First-principles data

At the r2SCAN+rVV10 level, Pt3PdTe8 in R-3m shows a DOS within ~0.4 eV of E_F of 0.324 states/eV per atom. At the PBEsol level, Sc2Cu2Al2InSn in Cmmm (+0.75% biaxial strain in the (100) plane) shows a DOS within ~0.2 eV of E_F of 0.452 states/eV per atom, an energy difference ΔE with respect to the unstrained lattice of 0.965 meV atom⁻¹ and a direction-averaged in-plane stress σ_ip (positive for tension) of 1.193 GPa. According to AM05, Ba2ZnF6 in I4/mmm (-3% biaxial strain in the (110) plane) has an atomic volume of 14.4 Å^3/atom. According to r2SCAN, Ti4Ru in I4/m has a formation energy of -0.35 eV atom⁻¹.